DFT results

[rev-vdW-DF2] Ga in place of one Ti atom 0.4 Å below the Si/Ti-terminated TiSi(210) surface, axes b < c < a: Ga height above the topmost atoms of the clean surface = -0.33 Å, Ga displacement from the ideal lattice site = 0.18 Å, Ga–Si nearest-neighbour distance = 2.53 Å, Ga–Ti nearest-neighbour distance = 3.04 Å, Bader net atomic charge Q(Ga) = 0.16 e, maximum displacement of the host atoms = 0.11 Å